{"compound": "an O vacancy with added F near the interface of SiO2 on the polar faces of 4H-SiC", "system": "0.7 Å into the amorphous SiO2 from interface 2, the C face, (000-1), of 4H-SiC against SiO2", "method": "r2SCAN meta-GGA", "remark": "one site in one model; its depth differs with its charge; not checked against measurements", "passivation reaction energy (negative if exothermic) exchanging atoms with F2 molecules (Fermi level at mid-gap of 4H-SiC) [eV]": -4.08, "passivation reaction energy (negative if exothermic) from HF, releasing 1/2 H2 (Fermi level at mid-gap of 4H-SiC) [eV]": -1.27}
{"compound": "β-Si₃N₄(101̄0) with 4.5 NH₂/nm² and 4.5 NH/nm²", "system": "band of the symmetric C-H stretch of CH3 bonded to Si (3 modes per cell) at the reacting site after the step N-H* + SiMe3(NMe2) → N-SiMe3* + HNMe2, cell area 1.3 nm²", "method": "rev-vdW-DF2", "remark": "such values missed their lab check in r2SCAN+rVV10; the product may have lower forms", "harmonic wavenumber (intensity-weighted mean) [cm-1]": 2924}
{"compound": "amorphous InGaZnO4 (cooled at 270 K/ps)", "system": "O atom (neighbours Ga at 1.88 Å (which has 4 O), Ga at 2.04 Å (5 O), In at 2.22 Å (6 O), In at 2.49 Å (5 O)), defect-free, quenched sample 5, rearranged to a lower form, 1 eV broadening, energy scale calibrated to ZnO's measured peak", "method": "r2SCAN with half a core hole", "remark": "such values missed their lab check; a learned potential made the glass", "onset of the O K-edge absorption (where the cross-section reaches 0.25 Mb) [eV]": 531.80, "centroid of the O K-edge absorption (over 528 to 548 eV) [eV]": 538.77, "peak energy of the O K-edge absorption (1st of 3 peaks) [eV]": 534.3, "peak energy of the O K-edge absorption (2nd of 3 peaks) [eV]": 536.3, "peak energy of the O K-edge absorption (3rd of 3 peaks) [eV]": 541.3}
{"compound": "α-cristobalite SiO₂(101) with 4.9 single Si-OH groups per nm²", "system": "reaction O-WCl4* + N2H4 → O-WCl3(NHNH2)* + HCl (co-reactant's ligand exchange; following O-H* + WCl5 → O-WCl4* + HCl; the grafted W is bonded to one O and one OH of the surface), 1.63 nm² surface cell", "method": "HSE06-D3(BJ)//r2SCAN+rVV10 with a ωB97M-V cluster correction", "remark": "r2SCAN+rVV10 missed its lab check on barriers; the saddle may be that of another motion", "activation barrier (from the adsorbed state) [eV]": 1.30, "transition-state energy (relative to the separated reactants) [eV]": -0.47}
{"compound": "free-standing (112̄0)-cut membrane of corundum-structured Ga₂O₃ (R3̄c) comprising 4 cationic layers", "system": "indices in the a, b, c = 5.0, 5.0, 13.4 Å setting, adsorbate-free", "method": "r2SCAN+rVV10", "remark": "not checked against measurements", "magnitude of the difference between its faces' vacuum levels [eV]": 0.00}
{"compound": "wurtzite AlN", "space_group": "P63mc", "system": "Y on Al's site next to Zr on Al's site, charge 0, spin 1/2, about Cs symmetry, nucleus: Zr with 5 N at 2.05 to 2.72 Å, part of the defect and with the most spin", "method": "DD-PBE0 on HSE06 geometries", "remark": "hardly checked against measurements for such a metal; much of the isotropic part may be the PAW potential's error; the isotropic part is numerically unsure by about 3 MHz; the orbital term is left out, and may be large; the isotropic part lacks core polarization", "isotropic ⁹¹Zr hyperfine coupling a [MHz]": 69.8}
{"compound": "cubic AlSb (aluminum antimonide)", "space_group": "F4̄3m", "system": "Al knock-on, E_PKA = 14.3 eV, single run, coordination 4 Sb, 144-atom box, 0 K, recoil angle ≈3° to [100] and 53° to a PKA-to-neighbor bond vector, impact parameter b = 2.0 Å for Sb 4.7 Å ahead", "method": "r2SCAN molecular dynamics", "potential energy over the perfect crystal's (at 406.83 fs) [eV]": 7.41, "potential energy over the perfect crystal's (at 608.71 fs) [eV]": 8.35, "potential energy over the perfect crystal's (at 912.68 fs) [eV]": 8.01}
{"compound": "ordered Hf₀.₅Zr₀.₅O₂", "space_group": "Pc", "system": "Al–H complex (Al_Zr–Hᵢ), polar orthorhombic phase, Hf and Zr in alternate (001) planes, charge +1, spin 1/2, about C1 symmetry, nucleus: Al with 5 O at 1.85 to 1.97 Å and 1 H at 2.13 Å, part of the defect, 2.52 Å from the atom with the most spin", "method": "PBEsol on HSE06 geometries", "remark": "a lower, rearranged state exists; the isotropic part lacks core polarization", "isotropic ²⁷Al hyperfine coupling a [MHz]": -5.08, "axial ²⁷Al hyperfine coupling b (A∥ = a + 2b) [MHz]": 0.60}
{"compound": "a Si dangling bond (backed by two Si and one O) near the interface of HfO2 on Si(001)", "system": "0.4 Å into the Si from interface 1, the upper (001) face of Si against HfO2, total charge 0, reaction: Si• + H2S → Si-SH + H", "method": "HISS", "remark": "one path at one site in one model; the bonds that change differ from those named; the released atom ends up bonded, not free; not checked against measurements", "reverse barrier [eV]": 0.49}
{"compound": "Sn migration along the hcp Ru (112̄1)[11̄00] symmetric tilt GB", "method": "GGA-PBEsol", "remark": "the same calculation in r2SCAN missed its lab check", "segregation energy from its most stable site in bulk Ru (negative if bound) [eV]": -0.55}
{"compound": "theta-Al₂O₃", "system": "Ga–vacancy complex (Ga_Al–V_Al), charge -2, spin 1/2, on the Al site with 4 O at a mean 1.77 Å and the Al site with 4 O at a mean 1.77 Å, about C1 symmetry, nucleus: Al with 6 O at 1.85 to 2.02 Å, 1.9 Å from the atom with the most spin", "method": "DD-PBE0 on HSE06 geometries", "quadrupole coupling eQVzz/h of ²⁷Al [MHz]": 3.25, "net spin on the atom (in its Voronoi cell) [electrons]": -0.005}
{"compound": "monoclinic HfO2", "space_group": "P21/c", "system": "Lu on Hf's site next to Sn on Hf's site, charge +1, spin 1, about C1 symmetry, nucleus: O with 3 Hf at 2.14 to 2.21 Å and 1 O at 2.26 Å, 4.52 Å from the atom with the most spin", "method": "r2SCAN on HSE06 geometries", "quadrupole coupling eQVzz/h of ¹⁷O [MHz]": -8.48, "net spin on the atom (in its Voronoi cell) [electrons]": 0.534}
{"compound": "cubic TaC (tantalum carbide)", "space_group": "Fm3̄m", "system": "under uniaxial tension along [110], all other stress components relaxed", "method": "RPBE", "remark": "past the first instability in r2SCAN", "true tensile stress (at 25% tensile strain) [GPa]": 53.1, "true tensile stress (at 27.5% tensile strain) [GPa]": 54.4, "true tensile stress (at 30% tensile strain) [GPa]": 55.8, "true tensile stress (at 32.5% tensile strain) [GPa]": 56.9, "true tensile stress (at 35% tensile strain) [GPa]": 57.4, "true tensile stress (at 37.5% tensile strain) [GPa]": 57.4}
{"compound": "SiH₃Cl on δ-Ni₂Si(100) in the b < a < c setting, Ni-terminated, precovered with Cl (5.7 nm⁻²)", "system": "surface cell area 1.05 nm²", "method": "rev-vdW-DF2", "remark": "the layer rearranges into a higher form than its reference, and a lower one may exist", "shortest bond from adsorbate Si to surface Ni [Å]": 2.25, "shortest bond from adsorbate H to surface Ni [Å]": 1.55, "longest Si-H bond length within the adsorbate [Å]": 1.74, "Si-Cl bond length within the adsorbate [Å]": 2.06}
{"compound": "a-LaAlO₃", "system": "reaction La-O + H2 → La-H + H-O of one molecule with one La-O bond, at one typical 2.5 Å bond of the attacked LaO8 unit, leaving-group O attached to 1 Al and 3 La, its other bonds at 92°, 98° and 104° to this one", "method": "r2SCAN+rVV10", "remark": "barely checked against measurements; a learned potential made the glass; other bonds change too; probably about 0.2 eV too low, to judge by coupled cluster on molecules; the search is unsure in glasses with a metal; leaves out any barrier to the bond's final parting; includes a lasting rearrangement of the glass", "transition-state energy (relative to the free gas and the empty glass) [eV]": 1.80}
{"compound": "polar orthorhombic HfO₂ (space group Pca2_1) with 6.25% of the cations replaced by Sr and 6.25% by Mo", "system": "σ = 0, single SQS configuration, Hf₂₈Sr₂Mo₂O₆₄", "method": "r2SCAN+rVV10", "effective coordination number of Sr": 6.8, "mean bond length of Sr [Å]": 2.385, "effective coordination number of Hf": 6.6, "mean bond length of Hf [Å]": 2.128, "effective coordination number of Mo": 5.9, "mean bond length of Mo [Å]": 1.954}